DFT results

PBEsol on rescaled r2SCAN geometries gives B at a vacancy trap on the Ti sublattice of titanium disilicide (Cmcm) (B coordinated by 3 Si + 3 Ti, Si host atoms displaced from ideal positions, incl. vacancy formation energy, references: α-rhombohedral B and pure Ti for the removed atom) (remark: not checked against measurements) a solution energy (without zero-point energy) of 4.25 eV.

PBEsol on r2SCAN geometries gives an Zn atom occupying an W site in amorphous Ni55W45 (averaged over the different sites) (remark: the same calculation in r2SCAN missed its lab check; a learned potential made the glass; only 1 site gave a value; sites were chosen for an easy hop of the host's atom) an activation energy of the vacancy hop relative to W's own (barrier difference less binding) of -0.76 eV.